Calculated properties

- orthorhombic ordered MgMnTe0.5Se1.5 (#42): DFT (PBEsol) (remark: not the ground state) magnetocrystalline anisotropy energy density (positive for an easy axis) 0.228 MJ/m³, orbital moment of the most magnetic element 0.017 Bohr magnetons, enthalpy of mixing ΔH_mix from the P-4m2 end members MgMnTe2 and MgMnSe2 7.318 meV per atom, νH 0.379, polycrystalline longitudinal elastic wave velocity vl 4.035 km/s, vt (polycrystal) 1.782 km/s
- cubic Fe3As (#221): DFT-LDA (remark: doubtful) magnetocrystalline anisotropy energy density (positive for an easy axis) 0.000 MJ/m³, orbital moment of the most magnetic element 0.047 Bohr magnetons, νH 0.445